Calculated properties

Task: estimate the PBEsol (partly with r2SCAN force constants) + T-matrix and Boltzmann transport result for a vacancy on N's site in wurtzite InN [P63mc] (charge +1, no free-carrier scattering, 1e20 defects/cm³, 300 K, relaxation-time approximation) (remark: the same calculation in r2SCAN missed its lab check on dopants that give free carriers; the defect's scattering is probably a little low; the host's gap nearly or wholly closes in this functional; a lower structure may have been missed; this charge state may not be the stable one).
Answer: phonon frequency f_50 at 50% of the accumulated κph 1.4 THz and phonon MFP at 50% thermal conductivity accumulation 150 nm

Task: estimate the r2SCAN + T-matrix and Boltzmann transport result for a P_i center in beta-silicon nitride (net charge +2, 1 unpaired e⁻, 1E20 defects/cc, temperature 300 K, relaxation-time approx., free-carrier scattering omitted) (remark: this method missed its lab check on dopants that give free carriers; the defect's scattering is probably a little low; leaves out scattering by the defect's spin or reorientation; this method makes the pure crystal's conductivity far too high).
Answer: phonon frequency f_50 at 50% of the accumulated κph 3.5 THz and phonon MFP at 50% thermal conductivity accumulation 270 nm